With HSE06, we obtain for a complex of a substitutional Be atom and a substitutional Be atom (Be_C–Be_C) in carbon (C) (space group Fd-3m, cubic) (charge 0, spin 1, about C3v symmetry, nucleus: Be with 6 C at 1.60 to 2.04 Å and 1 Be at 1.86 Å, part of the defect, 3.12 Å from the atom with the most spin) an isotropic part of the beryllium-9 hyperfine coupling tensor of 0.35 MHz, an axial component b of the beryllium-9 hyperfine tensor (A∥ = A_iso + 2b) of 0.50 MHz, an e²qQ/h (⁹Be) of 2.36 MHz, an EFG asymmetry (V_xx − V_yy)/V_zz of 0.00, a Voronoi atomic spin population ρ of 0.043 electrons and a net s-electron spin within the atom's projector augmented-wave sphere of 0.001 electrons.
Calculations on a complex of a missing Ga atom and Ga-site Be (v_Ga–Be_Ga) in wurtzite gallium(III) nitride (space group P6_3mc, hexagonal) (charge -1, spin 3/2, about C1 symmetry, nucleus: Be with 4 N at 1.76 to 1.82 Å, part of the defect, 1.76 Å from the atom with the most spin) with HSE06 yield an isotropic part of the beryllium-9 hyperfine coupling tensor of 1.47 MHz, an axial component b of the beryllium-9 hyperfine tensor (A∥ = A_iso + 2b) of -0.39 MHz, an e²qQ/h (⁹Be) of -0.14 MHz, a Voronoi atomic spin population ρ of -0.004 electrons, a net s-electron spin within the atom's projector augmented-wave sphere of -0.003 electrons and a site-projected net spin of p character (PAW sphere) of -0.007 electrons.
With DD-PBE0 on HSE06 geometries, we obtain for Si-site Be (Be_Si) in 3C-silicon carbide (space group F-43m, cubic) (3C polytype, charge 0, spin 1, about C2v symmetry, nucleus: Be with 2 C at 1.78 to 1.79 Å, part of the defect, 2.11 Å from the atom with the most spin) an isotropic part of the beryllium-9 hyperfine coupling tensor of 3.59 MHz, an axial component b of the beryllium-9 hyperfine tensor (A∥ = A_iso + 2b) of 0.77 MHz, an e²qQ/h (⁹Be) of -1.55 MHz and a Voronoi atomic spin population ρ of 0.128 electrons.
Calculations on a complex of Al-site Ca and Al-site Be (Ca_Al–Be_Al) in wurtzite aluminum nitride (space group P6_3mc, hexagonal) (charge -1, spin 1/2, about C1 symmetry, nucleus: Be with 4 N at 1.79 to 1.82 Å, part of the defect, 1.79 Å from the atom with the most spin) with DD-PBE0 on HSE06 geometries yield an isotropic part of the beryllium-9 hyperfine coupling tensor of 4.59 MHz, an axial component b of the beryllium-9 hyperfine tensor (A∥ = A_iso + 2b) of -0.97 MHz, an e²qQ/h (⁹Be) of 0.35 MHz and a Voronoi atomic spin population ρ of -0.008 electrons.